Computed values

a-InGaZnO$_4$ at a low density of 5.24 g/cm³, In atom (with a share of the trapped electrons; neighbours O at 2.06, 2.09 and 2.25 Å; nearest metal In at 2.76 Å; 2.13 Å from the defect) at an O vacancy holding one H (charge -1; as H on metal; the missing O was bonded to 2 In and 2 Zn; nearest metals In at 1.5 Å, In at 2.1 Å, Zn at 2.5 Å, Zn at 2.6 Å and Ga at 3.9 Å)
functional: LAK ΔSCF on r2SCAN geometries
remark: not checked against measurements; a learned potential made the glass; metals trap two of the electrons, and in HSE06 such forms are almost never as stable as charge +1; without the cell's charged background, about 0.2 eV higher per unit of positive charge
E$_B$(In 3d) − ⟨E$_B$(In 3d, defect-free film)⟩: 0.19 eV